DFT results

When O-site N with added H close to the a-Al₂O₃/a-InGa₃Zn₂O₈ interface (0.2 Å into the a-InGa₃Zn₂O₈ from interface 1) is calculated with HSE06 hybrid DFT (remark: one site in one model; includes a wider rearrangement of the stack; an unsure charge correction; the passivant doesn't stay bonded at the defect; its depth differs with its charge; not checked against measurements), the hydrogen binding energy with respect to interstitial H 5.5 Å into amorphous InGa₃Zn₂O₈ (positive = bound), Fermi level in the middle of the amorphous InGa₃Zn₂O₈ band gap is 0.25 eV.